{"compound": "copper dialuminide", "space_group": "Fm-3m, no. 225", "system": "in the unit cell of AuAl2", "method": "DFT (PBEsol)", "calculated energy gap [eV]": 0.0, "experimental value": "unstrained CuAl2 (CuAl2 type, I4/mcm): band gap 0 eV (a metal, no gap)"}
{"compound": "AlB7P8", "space_group": "Imm2, no. 44", "method": "DFT (LDA)", "calculated energy gap [eV]": 0.0}